The (001) surface of ZrPdIn2 (space group Cmcm) (6.9 Å film) was studied in optB88-vdW, where its work function equals 4.27 eV.
BaSrCa4P2Sb2 (space group I4mm) was studied in AM05 (remark: doubtful), where its directionally averaged hole effective mass (harmonic mean) equals 2.093 m_e.